{"compound": "Co(CH2CHCH2)(CO)3/Co(0001)", "method": "rev-vdW-DF2", "remark": "a ligand is bound by another atom than usual", "Co-O bond length within the adsorbate [Å]": 2.21}